Ga2O3(0001) [R-3c] on top of Li3As(0001) [P6_3/mmc] / r2SCAN+rVV10 with HSE06 band edges / Ev(Ga2O3) - Ev(Li3As) -3.21 eV / Ec(Ga2O3) - Ec(Li3As) 0.340 eV
C2/m ZnV2O6(001) on Fm-3m CaF2(111), fit 2 / r2SCAN+rVV10 with HSE06 band edges / Ev(ZnV2O6) - Ev(CaF2) 2.73 eV / Ec(ZnV2O6) - Ec(CaF2) -3.18 eV
La2O2S(0001) [P-3m1] on top of GaAs(111)A [F-43m], lattice match 2 / r2SCAN+rVV10 with HSE06 band edges / Ev(La2O2S) - Ev(GaAs) -2.62 eV / Ec(La2O2S) - Ec(GaAs) 0.162 eV
Pnma ScAlO3(001) on Cmc21 Y3GaO6(110) / r2SCAN+rVV10 with HSE06 band edges / Ev(ScAlO3) - Ev(Y3GaO6) 0.169 eV / Ec(ScAlO3) - Ec(Y3GaO6) 1.27 eV
P4/nmm BiOF(001) on F-43m GaAs(100) / r2SCAN+rVV10 with HSE06 band edges / Ev(BiOF) - Ev(GaAs) -3.75 eV / Ec(BiOF) - Ec(GaAs) -0.855 eV
Ca2AsI(0001) [R-3m] on top of Bi2Te3(0001) [R-3m] / r2SCAN+rVV10 with HSE06 band edges / Ev(Ca2AsI) - Ev(Bi2Te3) 0.134 eV / Ec(Ca2AsI) - Ec(Bi2Te3) 1.98 eV
HfS2(0001) [P-3m1] on top of AgAlS2(110) [I-42d] / r2SCAN+rVV10 with HSE06 band edges / Ev(HfS2) - Ev(AgAlS2) 0.0142 eV / Ec(HfS2) - Ec(AgAlS2) -1.33 eV
AgYTe2(100) [P-42_1m] on top of ZrO2(111) [P2_1/c] / r2SCAN+rVV10 with HSE06 band edges / Ev(AgYTe2) - Ev(ZrO2) 3.37 eV / Ec(AgYTe2) - Ec(ZrO2) -0.394 eV
BaHI(001) [P4/nmm] on top of WSe2(0001) [P6_3/mmc] / r2SCAN+rVV10 with HSE06 band edges / Ev(BaHI) - Ev(WSe2) -0.975 eV / Ec(BaHI) - Ec(WSe2) 1.10 eV
TiO2(112) [I4_1/amd] on top of Cu2ZnSnS4(100) [I-4] / r2SCAN+rVV10 with HSE06 band edges / Ev(TiO2) - Ev(Cu2ZnSnS4) -2.67 eV / Ec(TiO2) - Ec(Cu2ZnSnS4) -0.407 eV; vs experiment: the interface of TiO2 with Cu2ZnSnS4: valence band offset 2.1 eV (Cu2ZnSnS4's edge is the higher, film, UPS and XPS)
InGaP2(100) [P-4m2] [zincblende (110)] on top of Bi2O2Se(103) [I4/mmm] / r2SCAN+rVV10 with HSE06 band edges / Ev(InGaP2) - Ev(Bi2O2Se) 0.589 eV / Ec(InGaP2) - Ec(Bi2O2Se) 1.42 eV
R-3c AlF3(01-12) on Pm-3m Ca3SnO(100), fit 2 / r2SCAN+rVV10 with HSE06 band edges / Ev(AlF3) - Ev(Ca3SnO) -9.44 eV / Ec(AlF3) - Ec(Ca3SnO) 1.07 eV
Fm-3m Cs2TeCl6(100) on P21/m HfS3(001), fit 2 / r2SCAN+rVV10 with HSE06 band edges / Ev(Cs2TeCl6) - Ev(HfS3) 0.840 eV / Ec(Cs2TeCl6) - Ec(HfS3) 2.09 eV
Bi2Se3(0001) [R-3m] on top of CaCrO4(101) [I4_1/amd], lattice match 2 / r2SCAN+rVV10 with HSE06 band edges / Ev(Bi2Se3) - Ev(CaCrO4) 1.01 eV / Ec(Bi2Se3) - Ec(CaCrO4) -2.33 eV
CdSe(10-10) [P6_3mc] on top of Y2Ge2O7(100) [P4_32_12] / r2SCAN+rVV10 with HSE06 band edges / Ev(CdSe) - Ev(Y2Ge2O7) 3.21 eV / Ec(CdSe) - Ec(Y2Ge2O7) -1.16 eV
CaPtO3(010) [Cmcm] on top of MgCl2(0001) [P-3m1] / r2SCAN+rVV10 with HSE06 band edges / Ev(CaPtO3) - Ev(MgCl2) 6.02 eV / Ec(CaPtO3) - Ec(MgCl2) 2.13 eV
CaGe2O5(10-1) [P-1] on top of SiO2(10-10) [P3_221] / r2SCAN+rVV10 with HSE06 band edges / Ev(CaGe2O5) - Ev(SiO2) 1.12 eV / Ec(CaGe2O5) - Ec(SiO2) -2.08 eV
LaFeO3(100) [Pnma] on top of NaMgF3(001) [Pnma] / r2SCAN+rVV10 with HSE06 band edges / Ev(LaFeO3) - Ev(NaMgF3) 3.83 eV / Ec(LaFeO3) - Ec(NaMgF3) -2.12 eV
ZnO(10-10) [P6_3mc] on top of CdP2(010) [Pna2_1], lattice match 4 / r2SCAN+rVV10 with HSE06 band edges / Ev(ZnO) - Ev(CdP2) -2.46 eV / Ec(ZnO) - Ec(CdP2) -2.06 eV
ScNiBi(110) [F-43m] on top of Ga2AsP(112) [P-4m2] [zincblende (110)] / r2SCAN+rVV10 with HSE06 band edges / Ev(ScNiBi) - Ev(Ga2AsP) 0.802 eV / Ec(ScNiBi) - Ec(Ga2AsP) -0.754 eV
MoS2(0001) [P6_3/mmc] on top of ZnO(0001)A [P6_3mc] / r2SCAN+rVV10 with HSE06 band edges / Ev(MoS2) - Ev(ZnO) 0.0283 eV / Ec(MoS2) - Ec(ZnO) -1.05 eV
P-4m2 InGaSb2(001) [zincblende (100)] on P4mm PbTiO3(100) / r2SCAN+rVV10 with HSE06 band edges / Ev(InGaSb2) - Ev(PbTiO3) 2.68 eV / Ec(InGaSb2) - Ec(PbTiO3) -0.0688 eV
Rh2S3(100) [Pbcn] on top of Ba2ZnN2(001) [I4/mmm] / r2SCAN+rVV10 with HSE06 band edges / Ev(Rh2S3) - Ev(Ba2ZnN2) -0.500 eV / Ec(Rh2S3) - Ec(Ba2ZnN2) -0.538 eV
GaN(110) [F-43m] on top of Rb2S5(001) [P2_12_12_1] / r2SCAN+rVV10 with HSE06 band edges / Ev(GaN) - Ev(Rb2S5) 0.186 eV / Ec(GaN) - Ec(Rb2S5) 0.433 eV
LaOS(201) [Cmce] on top of Cu2CdGeTe4(001) [I-42m] / r2SCAN+rVV10 with HSE06 band edges / Ev(LaOS) - Ev(Cu2CdGeTe4) -0.349 eV / Ec(LaOS) - Ec(Cu2CdGeTe4) 1.64 eV
AlGaN2(100) [Pmc2_1] [wurtzite (11-20)] on top of ZnPtF6(01-12) [R-3] / r2SCAN+rVV10 with HSE06 band edges / Ev(AlGaN2) - Ev(ZnPtF6) 1.05 eV / Ec(AlGaN2) - Ec(ZnPtF6) 1.17 eV
CaCO3(0001) [R-3c] on top of MoSe2(0001) [P6_3/mmc] / r2SCAN+rVV10 with HSE06 band edges / Ev(CaCO3) - Ev(MoSe2) -1.64 eV / Ec(CaCO3) - Ec(MoSe2) 4.10 eV
Fm-3m LiF(100) on P4/nmm LaOF(001) / r2SCAN+rVV10 with HSE06 band edges / Ev(LiF) - Ev(LaOF) -2.73 eV / Ec(LiF) - Ec(LaOF) 2.72 eV
MgSc2S4(110) [Fd-3m] on top of LiBr(110) [Fm-3m], lattice match 2 / r2SCAN+rVV10 with HSE06 band edges / Ev(MgSc2S4) - Ev(LiBr) 0.411 eV / Ec(MgSc2S4) - Ec(LiBr) -3.11 eV
F-43m AlAs(110) on R-3m CaGa2As2(11-20) / r2SCAN+rVV10 with HSE06 band edges / Ev(AlAs) - Ev(CaGa2As2) -1.66 eV / Ec(AlAs) - Ec(CaGa2As2) -0.0801 eV
AgLaOS(001) [P4/nmm] on top of Ge(110) [Fd-3m], lattice match 3 / r2SCAN+rVV10 with HSE06 band edges / Ev(AgLaOS) - Ev(Ge) -0.755 eV / Ec(AgLaOS) - Ec(Ge) 0.968 eV
R-3m Sb2Te2Se(0001) on I41/a CaZnF4(112) / r2SCAN+rVV10 with HSE06 band edges / Ev(Sb2Te2Se) - Ev(CaZnF4) 5.05 eV / Ec(Sb2Te2Se) - Ec(CaZnF4) -2.57 eV